Computed values

According to PBEsol, KBrF₂ (R3̄m) has a calculated lowest direct bandgap of 2.633 eV.